Computed values

When Ta$_{2}$Nb$_{2}$WSi$_{5}$ (R-3m) is calculated with DFT (PBE), the formation energy is 0.00 eV/atom.